Calculated properties

ZrSi2N4 (space group P21/c)
functional: r2SCAN
theoretical density: 4.43 g/cc
decomposition energy ΔEd (compound minus competing phases): 97 meV atom⁻¹
cohesive energy (E_coh): 6.24 eV per atom